1. PtPb2 (space group I4/mcm), Ag substituting for Pb, 1 in 16: HSE06 density of states within about 0.4 eV of the Fermi level 0.418 states/eV per atom
2. Sc3Zn2In (space group P4/mmm): vdW-DF-C09 density of states within about 0.4 eV of the Fermi level 0.748 states/eV per atom
3. Y3ScIn4 (space group P4/mmm), neutral Y vacancy (14-fold site), 32-atom cell: r2SCAN+SOC density of states within about 0.4 eV of the Fermi level 0.604 states/eV per atom
4. Ta2Si (space group I4/mcm), Cu atom occupying a Si lattice site, 1 in 8: WC density of states within about 0.4 eV of the Fermi level 0.586 states/eV per atom